{"formula": "one Ir adatom on free-standing monolayer 1H-MoS2 with one Mo replaced by Re", "xc": "rev-vdW-DF2 on r²SCAN+rVV10 geometries", "remark": "the same calculation in r2SCAN+rVV10 missed its lab check", "E_b at the lowest-energy site, relative to the free atom (positive = bound) [eV]": 4.67, "transition-state energy for penetration relative to the free atom [eV]": -1.31, "most favorable site energy, adatom on the perfect sheet as reference [eV]": -1.22, "energy change from an adatom on the pristine sheet to the transition state for crossing the sheet [eV]": 2.15}
{"formula": "bare (110) face of NiAl", "case": "surface Al atom (bonded to 6 Ni and 2 Al, and to O of the adsorbate; 0.2 Å above the adsorbate-free surface's top heavy atom; one of 2 alike) beside intact adsorbed MoO2Cl2, θ = 1.08 nm⁻²", "xc": "r²SCAN+rVV10", "shortest Al–Ni bond length [angstrom]": 2.45, "Al-Ni bond length (max) [angstrom]": 2.69, "smallest bonded Al–Al distance [angstrom]": 2.87, "longest Al-Al bond distance [angstrom]": 2.92, "distance from surface Al to the bonded O atom of the adsorbate [angstrom]": 1.85}
{"formula": "atomic H adsorbed on Ru(0001) precovered with 1.3 PhEt per nm²", "case": "1.59 nm² cell, PhEt: ethylbenzene", "xc": "r²SCAN+rVV10//rev-vdW-DF2", "remark": "the same calculation in rev-vdW-DF2 missed its lab check on clean surfaces; the clean surface's cell may differ in width", "ΔΔE_ads vs. clean surface (positive = weaker binding) [eV]": 0.03}
{"formula": "amorphous InGaZnO4 quenched at 3 K/ps", "case": "O atom (bonded to 2 Ga and 2 Zn at 1.93 to 2.06 Å), quenched sample no. 4, free of defects", "xc": "HSE06 on r²SCAN geometries", "remark": "such values missed their lab check; a learned potential made the glass", "¹⁷O quadrupolar coupling constant C_Q [MHz]": 3.18}
{"formula": "hydroxylated α-Al2O3(0001), with 15.3 bridging OH per nm²", "case": "surface O atom (bonded to H and 2 Al, and to Si of the adsorbate; donating 2 H bonds to O; 0.1 Å above the adsorbate-free surface's top heavy atom) beside intact adsorbed SiH2, coverage 0.73 per nm²", "xc": "PBEsol ΔSCF on r²SCAN+rVV10 geometries", "remark": "its lab check passed, but had no case like this", "O 1s XPS binding energy referred to the vacuum level of the surface before adsorption and calibrated to a single measured peak [eV]": 536.63, "O 1s core-level shift with respect to the substrate line [eV]": 2.29}
{"formula": "the gas-phase dissociative ionization e⁻ + Ge(OMe)4 → Ge(OMe)3⁺ + OCH3 + 2 e⁻", "xc": "PBE0-D3(BJ)//ωB97X-D3(BJ)", "remark": "not checked against measurements", "thermodynamic energy threshold E_thr at 0 K [eV]": 10.74}
{"formula": "rutile TiO2 with 2 Ti replaced by La and 1 oxygen vacancy in a supercell of 8 formula units", "case": "lowest-energy config. found, fully strained (101) epi film on MoO2, SG P1, ideal rutile a, b, c axes", "xc": "DFT (PBEsol)", "remark": "not checked against measurements; the rutile cell is probably only metastable; the rutile cell is partly reconstructed; for one orientation of the dopants", "a [angstrom]": 4.963, "lattice parameter b [angstrom]": 4.888, "unit-cell edge length c [angstrom]": 3.150, "formula-unit volume [Å³]": 36.80, "max(abs(α − 90°), abs(β − 90°), abs(γ − 90°)) [degrees]": 13.3}
{"formula": "α-cristobalite SiO2 (101) with silanol number α_OH = 4.9 nm⁻² (single silanols)", "case": "surface O atom (bonded to H and Si, and to In of the adsorbate; level with the adsorbate-free surface's top heavy atom) beside the adsorbed product of the step O-InMe2* + H2O → O-InMe(OH)* + CH4 (earlier: InMe3 binds at O-H and loses Me as CH4), θ = 0.61 nm⁻²", "xc": "r²SCAN ΔSCF on r²SCAN+rVV10 geometries", "remark": "its lab check passed, but had no case like this; the product may have lower forms", "O 1s XPS binding energy referred to the vacuum level of the surface before adsorption and calibrated to a single measured peak [eV]": 539.49, "O 1s core-level shift with respect to the substrate line [eV]": 1.51, "O 1s CLS in the initial-state approximation, relative to the substrate peak [eV]": 1.34, "core-hole screening contribution to the O 1s BE shift relative to the substrate signal [eV]": 0.17}
{"formula": "copper dialuminide (CuAl2)", "sg": "I4/mcm", "case": "vacancy-assisted Cr migration, on the Al sublattice, in a pair with one Al vacancy", "xc": "r2SCAN meta-GGA", "remark": "this method missed its lab check; an upper bound", "activation energy of diffusion at a fixed vacancy concentration [eV]": 0.61}
{"formula": "gaseous MoCpMe(CO)⁺", "case": "doublet, cation of: carbonyl(cyclopentadienyl)(methyl)molybdenum", "xc": "B2GP-PLYP-D3(BJ)//ωB97X-D3(BJ)", "ΔE_el(doublet → quartet) [eV]": 0.62}
{"formula": "the gas-phase reaction PdF2 → PdF + F", "xc": "a collision-limit estimate on ωB97M-V//PBE0-D3(BJ)", "remark": "not checked against measurements; spin-orbit coupling is treated only roughly; a ground state's spin is unsure", "common logarithm of an upper bound on the high-pressure-limit rate constant in s⁻¹ at 200 °C": -14.2, "common logarithm of an upper bound on the high-pressure-limit rate constant in s⁻¹ at 300 °C": -8.8, "common logarithm of an upper bound on the high-pressure-limit rate constant in s⁻¹ at 400 °C": -5.0}
{"formula": "WSi2", "sg": "I4/mmm", "case": "interstitial Si", "xc": "RPBE + dilute-defect thermodynamics", "remark": "not checked against measurements; may not be converged with the cell's size", "low-T effective defect formation energy, E_f^eff, for the on-stoichiometry crystal [eV]": 5.73}
{"formula": "isolated neutral K–Mn diatomic system", "case": "lowest state identified, spin-unrestricted SCF", "xc": "scalar-relativistic Hartree-Fock", "remark": "unlike r2SCAN's", "number of unpaired electrons (n_α − n_β) at r = 2 Å": 6, "number of unpaired electrons (n_α − n_β) at r = 2.2 Å": 6, "number of unpaired electrons (n_α − n_β) at r = 2.4 Å": 6, "number of unpaired electrons (n_α − n_β) at r = 2.6 Å": 6, "number of unpaired electrons (n_α − n_β) at r = 2.8 Å": 6, "number of unpaired electrons (n_α − n_β) at r = 3 Å": 6}
{"formula": "unsupported (111) nanosheet of 5 cation layers taken from the cubic P-43m polymorph of HfO2", "case": "at -6% biaxial strain, bare, held to its symmetry", "xc": "r²SCAN+rVV10", "remark": "not checked against measurements; keeps its phase only while its symmetry is held; the k-mesh can miss a band edge", "electron affinity of the P+ face measured from the bulk E_C [eV]": 2.65, "electron affinity from the bulk CBM at the negative polar surface [eV]": 2.96}
{"formula": "single In_Si defect 0.5 Å beneath the Si-terminated t-MoSi2(112) surface", "xc": "rev-vdW-DF2", "vertical offset of In above the highest atoms of the clean substrate [angstrom]": 0.15, "deviation of the indium atom from the regular lattice position [angstrom]": 0.62, "r(In–nearest Si) [angstrom]": 2.76, "r(In–nearest Mo) [angstrom]": 2.88, "net charge on indium (Bader partitioning) [e]": 0.25, "largest shift in a host atom's position [angstrom]": 0.37}
{"formula": "layered hexagonal (held flat) AlN with Ca on 8.33% of the cation sites and Ge on 8.33% of the cation sites", "case": "stress-free, one quasi-random Al40Ca4Ge4N48 cell", "xc": "HSE06 on r²SCAN+rVV10 geometries", "remark": "not checked against measurements", "energy relative to the wurtzite phase [meV per formula unit]": 251.0}